Calculations on HgK2GeSe4 (I-42m, No. 121) with HLE16 yield a mean electron mass of 0.69 m_e.
Calculations on Mn3STe2 (P3m1) (on the lattice of Zn3STe2) with DFT (r2SCAN) yield a density of states within about 0.4 eV of the Fermi level of 0.378 states/eV per atom, a spin polarisation near the Fermi level of -72.59 % and a largest spin moment on one atom of 4.449 μB.
Calculations on PbIrFeMo (R3m, No. 160) with PET-OMat-S (machine-learned potential) yield a bulk modulus of 171 GPa.
With r²SCAN0, we obtain for Mg2Sr3P4 (C2/m, No. 12) (biaxial ε_∥ = +1%, (100) plane) (remark: doubtful) a calculated smallest direct gap of 1.408 eV.
With MACE-MPA-0 (machine-learned potential), we obtain for Al3NiMn2 (P4/mmm, No. 123) a shear modulus (Hill average) of 74.74 GPa, a Young's modulus (Hill average) of 189.9 GPa, an elastic constant C11 of 239.8 GPa, an elastic constant C12 of 77.57 GPa, an elastic constant C13 of 115.4 GPa and an elastic constant C33 of 156.3 GPa.
Calculations on AlCoRh (Fmmm, No. 69) with DFT-PBEsol yield an energy of formation of -0.08 eV/atom.
With DFT-PBEsol, we obtain for P4N6O (Pnnm, No. 58) a calculated smallest direct gap of 4.672 eV.
With DFT (r2SCAN), we obtain for Pd3CoHf8 (P4/mmm, No. 123) a density of states within about 0.4 eV of the Fermi level of 0.721 states/eV per atom and a largest spin moment on one atom of 0.000 μB.